DFT results

alpha-Al2O3 [R-3c], N on O's site next to interstitial Cu, charge +2, spin 1, about C1 symmetry, nucleus: Al with 5 O at 1.81 to 2.03 Å, 1 N at 1.95 Å and 1 Cu at 2.26 Å, 2.26 Å from the atom with the most spin by PBEsol on HSE06 geometries -> e²qQ/h of ²⁷Al -7.18 MHz, spin density integrated over the atom's Voronoi cell -0.002 electrons
cubic TiSrO3, substitutional Pt on the Ti site by HSE (remark: this charge state isn't settled) -> nearest-neighbor Pt-O distance (charge state 0) 1.98 angstrom, Pt dopant offset from the lattice site at q = 0 0.00 angstrom, nearest-neighbor Pt-O distance (charge state -2) 2.02 angstrom, Pt dopant offset from the lattice site at q = -2 0.00 angstrom
the aqueous cleavage of the Si-N bond of SiF3-N(CH3)SiH3 (a cluster model of SiCN) by H3PO4, 3 further explicit waters, etchant at 1 mol/L, associative path by ωB97M-V/C-PCM//B3LYP-D4 (remark: this method missed its lab check) -> Gibbs energy of the third reaction intermediate (adduct) minus the summed Gibbs energies of the individual reactants at 25 °C -33.2 kJ mol⁻¹, relative free energy of the product complex (PC) at 25 °C, with the sum of the isolated reactants set to zero -60.7 kJ mol⁻¹
amorphous In-Ga oxide (In:Ga = 1:2), O atom (bonded to 4 In; 3.00 Å from the defect) at interstitial H (charge -1; as H on metal; nearest metals Ga at 1.8 Å, In at 2.1 Å, In at 2.4 Å, In at 3.3 Å and Ga at 3.5 Å) by HSE06 on r2SCAN geometries (remark: such values missed their lab check; a learned potential made the glass; usually not the lowest form at this charge; includes a lasting rearrangement of the glass) -> ¹⁷O quadrupolar coupling constant C_Q 4.55 MHz
bare monoclinic ZrO2(-111), surface Zr atom (bonded to 6 O, and to I of the adsorbate; 1.2 Å below the adsorbate-free surface's top heavy atom; one of 2 alike) beside intact adsorbed SiH2I2, coverage 0.75 per nm² by PBEsol ΔSCF on r2SCAN+rVV10 geometries (remark: its lab check passed, but had no case like this; partly dissociated, with a bond stretched by over 18%; its calibration, in a metal, may not carry over; at best metastable, as a reacted form is lower; less sure for a transition metal in a compound) -> Zr 3d5/2 core-level binding energy (CLBE, from the surface's pre-adsorption vacuum level, aligned to one measured peak) 186.49 eV
NH3-mediated hydrolytic cleavage of the Si–Si bond of the silicon model cluster SiF3-SiH3 in water, 3 additional explicit water molecules, 1 M etchant, associative mechanism by ωB97M-V/SMD//B3LYP-D4 (remark: this method missed its lab check) -> free energy of the pre-reaction complex with respect to the isolated reactants at 25 °C 24.9 kJ mol⁻¹, ΔG(separated reactants → TS1) for Si-O formation with 2 H transfers at 25 °C 29.6 kJ mol⁻¹, relative Gibbs energy of intermediate 1 (adduct, 25 °C, separated reactants = 0) -31.3 kJ mol⁻¹, ΔG(separated reactants → TS2) for Si–Si bond cleavage at 25 °C 43.3 kJ mol⁻¹, Gibbs free energy of the second intermediate (bond cleaved, new group on the central atom) relative to the separated reactants at 25 °C 31.3 kJ mol⁻¹, ΔG(separated reactants → TS3) at 25 °C with 2 H transfers in TS3 33.6 kJ mol⁻¹
PH3 adsorbed on bare TiC(100), coverage 0.82 per nm², reacted: split into PH2 (on C and Ti) and H (on C), 1 P-H bond opened by rev-vdW-DF2 (remark: the same calculation in r2SCAN+rVV10 missed its lab check; other products may be lower) -> ΔE_ads, reactive, from the gas phase (exothermic < 0) -1.35 eV
aqueous cleavage of the Ge-S bond of Ge(OH)3-SGeH3 (a cluster model of sulfur-passivated germanium) by H3PO4, 3 additional explicit water molecules, 1 M etchant, associative mechanism by ωB97M-V/SMD//B3LYP-D4 (remark: this method missed its lab check) -> free energy of the pre-reaction complex with respect to the isolated reactants at 25 °C 20.8 kJ mol⁻¹
hexagonal GaN, substitutional As on the N site next to substitutional Ca on the Ga site, charge +2, spin 1/2, about C1 symmetry, nucleus: N with 4 Ga at 1.94 to 1.97 Å, 3.28 Å from the atom with the most spin by r2SCAN on HSE06 geometries (remark: in a test radical the isotropic part was over 25% off the all-electron value) -> isotropic hyperfine parameter A_iso of ¹⁴N 10.7 MHz, axial part b of the ¹⁴N hyperfine interaction (A∥ = a_iso + 2b) 3.53 MHz
amorphous oxide of In and Zn in the atomic ratio 1:2, Zn atom (with a share of the trapped electrons; neighbours O at 1.97, 2.01 and 2.43 Å; nearest metal Zn at 2.43 Å; 1.48 Å from the defect) at an O vacancy (charge 0; the missing O was bonded to 1 In and 3 Zn; nearest metals Zn at 1.5 Å, Zn at 1.7 Å, Zn at 1.8 Å, In at 2.8 Å and In at 2.9 Å) by r²SCAN (remark: not checked against measurements; a learned potential made the glass; with the core hole its sign may differ) -> initial-state contribution to the Zn 1s binding energy shift from the average over Zn atoms in the defect-free film 1.30 eV, initial-state zinc 1s core-electron binding energy minus that of the same atom without the defect 1.10 eV
formation of NH2NH* and H* from N2H4* on the Rh(211) slab with Cp preadsorbed at a surface density of 1.7 nm⁻², surface cell area 1.78 nm² by optB88-vdW//rev-vdW-DF2 (remark: the same calculation in rev-vdW-DF2 missed its lab check on clean surfaces' barriers; the search may have missed a lower arrangement of the layer; any barrier to entering the layer is left out) -> E_a,app (from the gas-phase reactant) -0.76 eV
α-quartz SiO2, substitutional Hf on the Si site next to interstitial O, q = +2, S = 1, approximate C1 symmetry by r2SCAN on HSE06 geometries (remark: such values missed their lab check; not corrected for spin contamination) -> spin-spin contribution to the zero-field splitting D 56935 MHz, unsigned ZFS E value (electron spin dipolar term only) 232 MHz
amorphous In-Zn oxide (In:Zn = 2:1), O atom (bonded to 2 In and 2 Zn; to 3 In and 2 Zn without the defect; 3.63 Å from the defect) at an O vacancy holding one H (charge -1; as H on metal; the missing O was bonded to 3 In; nearest metals In at 1.8 Å, In at 2.1 Å, In at 2.7 Å, In at 3.5 Å and In at 3.6 Å) by HSE06 on r2SCAN geometries (remark: such values missed their lab check; a learned potential made the glass; it may ionize in a larger cell; metals trap two of the electrons, and in HSE06 such forms are almost never as stable as charge +1; the sign means little, as η is near 1) -> ¹⁷O quadrupolar coupling constant C_Q 2.23 MHz
SiH2I2 on Si-terminated tetragonal WSi2(112) with 14.5 preadsorbed Si atoms/nm², surface cell area 1.24 nm² by r2SCAN+rVV10//rev-vdW-DF2 (remark: the same calculation in rev-vdW-DF2 missed its lab check on clean surfaces; the surface itself rearranges; the layer rearranges into a lower form than its reference; an adsorbed state may be short-lived; the search may have missed a lower arrangement of the layer) -> E_ad (negative = bound) -0.85 eV, adsorption energy relative to that on the clean surface (positive = destabilized) -0.19 eV
amorphous oxide of Ga and Zn in the atomic ratio 1:1, O atom (bonded to 2 Ga and 1 Zn; 2.94 Å from the defect) at an O vacancy holding one H (charge -1; as H on metal; the missing O was bonded to 1 Ga and 3 Zn; nearest metals Zn at 1.7 Å, Zn at 1.9 Å, Ga at 2.2 Å, Zn at 2.6 Å and Ga at 3.2 Å) by r²SCAN (remark: such values missed their lab check; a learned potential made the glass; metals trap two of the electrons) -> ¹⁷O quadrupolar coupling constant C_Q 5.43 MHz, EFG asymmetry parameter η 0.77
Ga_As centre near the interface of HfO2-capped GaAs(110), 5.2 Å into the GaAs from interface 1, the upper (110) face of GaAs against HfO2, at a site bonded to 4 Ga, Fermi level at the VBM of GaAs, against α-Ga and grey As by HISS (remark: one site in one model; a hybrid's energy for a metal is a doubtful reference; not checked against measurements) -> formation energy for a defect charge of +1 2.58 eV, formation energy for a defect charge of 0 2.73 eV, formation energy for a defect charge of -1 3.43 eV, formation energy for a defect charge of -2 4.23 eV
Mo((CH3)3CN)(N(CH3)2)2 adsorbed on Si-terminated Mo5Si3(110) by optB88-vdW//rev-vdW-DF2 (remark: the same calculation in rev-vdW-DF2 missed its lab check) -> energy of formation from Mo(s), CH4(g), NH3(g) and H2(g) 4.86 eV
V_O + S near the interface of m-HfO2(001) on amorphous SiO2, d = 0.2 Å from interface 1 into m-HfO2 by HSE (remark: one site in one model; a metastable level; the defect moves or rebonds away from this site; includes a wider rearrangement of the stack; this method missed its lab check) -> thermodynamic transition level ε(+2/+1) referenced to the valence band maximum of monoclinic HfO2 2.98 eV, thermodynamic transition level ε(+1/0) referenced to the valence band maximum of monoclinic HfO2 1.92 eV
Ge_W in a-W39Si23N38, avg. over sites by PBEsol on r2SCAN geometries (remark: not checked against measurements; a learned potential made the glass; other atoms move most in some hops; some hops don't start from their lowest state; some hops end in hardly any well; some hops differ from the host atom's; sites were chosen for an easy hop of the host's atom) -> excess activation energy of vacancy-mediated hopping over W's own (hop barrier difference less vacancy binding) -1.19 eV
amorphous oxide of Ga and Zn in the atomic ratio 5:1, O atom (of a hydroxyl; neighbours Ga at 1.96 Å (which has 5 O), Ga at 1.97 Å (5 O); H at 1.005 Å; 1.01 Å from the defect) at interstitial H (charge +1; as a hydroxyl; nearest metals Ga at 2.3 Å, Ga at 2.4 Å, Ga at 2.5 Å, Ga at 2.6 Å and Ga at 3.4 Å) by r²SCAN (remark: such values missed their lab check; a learned potential made the glass; includes a lasting rearrangement of the glass) -> ¹⁷O quadrupolar coupling constant C_Q 7.34 MHz, EFG asymmetry parameter η 0.14
GeAsSe [Pnna], Au interstitial defect by DD-RSH-CAM (remark: a lower state may be missing; a further charge may be stable; this method missed its lab check) -> highest stable charge state 1 e
WAl5 [P6322], N interstitial defect next to an Al-site vacancy, V_Al(6g) by RPBE + defect scattering theory (remark: not checked against measurements; only the initial slope, as a whole at.% may add far less; may not be converged with the cell's size; probably only metastable against splitting into two defects) -> Δρ_0,avg/c in the dilute limit 30.0 μΩ cm per at.%
elementary step *CH3CH2CH2 → *CH3CHCH2 + *H on tetragonal-phase MoSi2(110) with mixed Mo/Si termination by rev-vdW-DF2 (remark: this method missed its lab check) -> activation energy from the adsorbed reactant 0.96 eV
Eu-substituted polar orthorhombic ZrO2 with Eu on 6.25% of cation sites and 1.56% of the O sites vacant to compensate it, zero pressure, one Zr30Eu2O63 SQS by HSE (remark: not checked against measurements) -> arithmetic mean of the Voigt and Reuss bulk moduli 206 GPa, Hill shear modulus, G_H 97 GPa